DFT results

CdSe₅Zn₄ in R3m
functional: HSE06+SOC
intrinsic carrier density at 900 K: 2.7e+14 cm^-3

vacancy-ordered double perovskite Br₆PdRb₂
functional: HSE06+SOC
intrinsic carrier density at 600 K: 1.2e+15 cm^-3
intrinsic carrier density at 900 K: 1.3e+17 cm^-3

HgMg₃Te₄ in P4̄3m
functional: r²SCAN+SOC
intrinsic carrier density at 900 K: 1.1e+16 cm^-3

Cu₂Ga₂STe₃ in C2
functional: HSE06+SOC
intrinsic carrier density at 900 K: 7.3e+15 cm^-3

Cu₂Nb₈O₂₁ in C2/m
functional: r²SCAN+SOC
remark: The undoped crystal's own electrons and holes change the coefficient by 10 μV/K or more up to 10¹⁸ per cm³ at 600 K and up to 10¹⁹ at 900 K, and the second set's often at heavier doping and lower temperature too. Those values, of which some even have their sign reversed, hang on the gap, and on giving electrons and holes the same relaxation time. r2SCAN usually makes a gap too narrow. HSE06 gives these bands a gap of 2.09 eV; The holes are so heavy that they may hop rather than move in bands, which the calculation assumes
intrinsic carrier density at 600 K: 6.5e+16 cm^-3
intrinsic carrier density at 900 K: 3e+18 cm^-3

Ga₂STe₃Zn in P1
functional: r²SCAN+SOC
intrinsic carrier density at 900 K: 1.3e+16 cm^-3

PRhZr in Pnma
functional: HSE06+SOC
intrinsic carrier density at room temperature: 5.2e+19 cm^-3
intrinsic carrier density at 600 K: 1.2e+20 cm^-3
intrinsic carrier density at 900 K: 2.2e+20 cm^-3

Bi₄S₃Se₃ in Pmc2₁
functional: HSE06+SOC
intrinsic carrier density at 600 K: 2e+15 cm^-3
intrinsic carrier density at 900 K: 1.6e+17 cm^-3

BaCaZnTe3 in Cmcm
functional: HSE06+SOC
intrinsic carrier density at 900 K: 8.1e+14 cm^-3

Pb2Se5 in P1
functional: HSE06+SOC
intrinsic carrier density at room temperature: 1.4e+14 cm^-3
intrinsic carrier density at 600 K: 1.8e+17 cm^-3
intrinsic carrier density at 900 K: 2.8e+18 cm^-3

Ba₂Ni₃O₈ in C2/m
functional: r²SCAN+U+SOC
remark: The undoped crystal's own electrons and holes change the coefficient by 10 μV/K or more up to 10¹⁸ per cm³ at 600 K and up to 10¹⁹ at 900 K, and the second set's often at heavier doping and lower temperature too. Those values hang on the gap, and on giving electrons and holes the same relaxation time. HSE06 gives these bands a gap of 2.23 eV
intrinsic carrier density at 600 K: 1.1e+17 cm^-3
intrinsic carrier density at 900 K: 4.7e+18 cm^-3

AlGaMgTe₄ in I4̄
functional: r²SCAN+SOC
intrinsic carrier density at 900 K: 5.8e+15 cm^-3